{"formula": "Mg3Zn3S2Se2Te2", "sg": "P1", "xc": "LDA", "calculated VBM–CBM gap [eV]": 1.10}
{"formula": "beta-gallium sesquioxide", "sg": "C2/m", "case": "biaxial ε_∥ = -1.5%, (001) plane", "xc": "PBEsol", "calculated VBM–CBM gap [eV]": 2.34, "experiment": "unstrained Ga2O3 (C2/m): band gap 4.9 eV (direct)"}
{"formula": "MgZnP", "sg": "C2/m", "xc": "mBEEF", "calculated VBM–CBM gap [eV]": 0.36}
{"formula": "Hg2GeSiAs4", "sg": "I-4", "case": "under uniaxial strain of +1% in the [001] direction", "xc": "PBEsol", "calculated VBM–CBM gap [eV]": 0.00}
{"formula": "Rb4H4TeSSe2", "sg": "Cm", "xc": "r2SCAN", "calculated VBM–CBM gap [eV]": 3.18}
{"formula": "GaAl2P3", "sg": "P3m1", "case": "biaxial ε_∥ = -2.4%, (0001) plane", "xc": "GLLB-SC", "calculated VBM–CBM gap [eV]": 2.31}
{"formula": "ScAlN2", "sg": "P3m1", "case": "-2.4% biaxial strain in the (0001) plane", "xc": "LDA (VWN)", "calculated VBM–CBM gap [eV]": 2.82}
{"formula": "Cd2SiO4 (cadmium orthosilicate)", "sg": "Pbam", "xc": "HSE06", "calculated VBM–CBM gap [eV]": 2.73}